Simulation summary

* IrPdSi<sub>2</sub> (010) surface (Pmc2<sub>1</sub>, orthorhombic), 12.1-Å-thick slab: optB88-vdW DOS within ~0.2 eV of E<sub>F</sub> 0.225 states/eV per atom
* ordered Pt<sub>3</sub>Ge<sub>1.5</sub>Si<sub>0.5</sub> (Amm2, orthorhombic): BEEF-vdW calculated band gap E<sub>g</sub> 0.00 eV
* MgPtGa<sub>3</sub> (100) surface (I4mm, tetragonal), 5.7-Å-thick slab: MS-B86bl (remark: doubtful: it includes the strain energy of another functional's geometry) specific surface energy 0.95 J m⁻²
* Zr<sub>5</sub>C<sub>4</sub>N (010) surface (Immm, orthorhombic), 4.6-Å-thick slab: hybrid DFT (HSE06) DOS within ~0.2 eV of E<sub>F</sub> 0.220 states/eV per atom
* ScSb<sub>3</sub>Se<sub>4</sub>Te<sub>2</sub> (Pm, monoclinic): HSE06+D3 unit-cell edge length a 7.076 Å, unit-cell edge length b 4.032 Å, unit cell dimension c 10.15 Å, theoretical density 5.787 g cm⁻³, mean nearest-neighbor separation 2.775 Å, interaxial angle β in the conventional cell 103.6 degrees
* MgScCuZn (F-43m): DFT (PBEsol) ΔH<sub>f</sub> -0.26 eV per atom
* GaAlN2 (Cm), neutral N vacancy (site 2 of 6), 36-atom cell: DFT (PBEsol) (remark: doubtful: the moment doesn't fit the electron count, so bands are partly filled on this k-mesh) net spin magnetisation per cell 0.615 Bohr magnetons, maximum site-projected spin moment 0.079 Bohr magnetons
* Rb<sub>2</sub>LiLuCl<sub>6</sub> (Fm-3m, cubic), neutral Li-site vacancy, cell size N<sub>atoms</sub> = 40: hybrid DFT (HSE06) (remark: doubtful: the moment doesn't fit the electron count, so bands are partly filled on this k-mesh) calculated width of the largest electronic gap close to E<sub>F</sub> 6.663 eV, calculated energy separation between the highest filled and lowest empty states 0.000 eV, net spin magnetisation per cell 0.776 Bohr magnetons, maximum site-projected spin moment 0.067 Bohr magnetons
* ZrBi (P2<sub>1</sub>3, cubic): PET-OMAD-S (machine-learned potential) bulk modulus B<sub>0</sub> 92 GPa
* Ag4ZnIn2 (C2/m): PET-OMat-S (machine-learned potential) mean atomic volume 19.9 Å³ per atom
* Ti<sub>2</sub>MoSi<sub>2</sub> (P4/mbm, tetragonal), Cr on the Mo site, substitution level 1/6: DFT (r2SCAN) unit-cell edge length a 6.482 Å, unit cell dimension c 3.482 Å, ⟨d⟩ from the doped site to its 4 NNs 2.507 Å, ΔV<sub>atom</sub>/V<sub>atom</sub> -0.767 %
* sillimanite (Al<sub>2</sub>SiO<sub>5</sub>): optB86b-vdW (remark: doubtful: it includes the strain energy of another functional's geometry) ΔH<sub>f</sub> -3.15 eV per atom [measured: formation enthalpy = -2587.8 kJ/mol (sillimanite, 298 K)]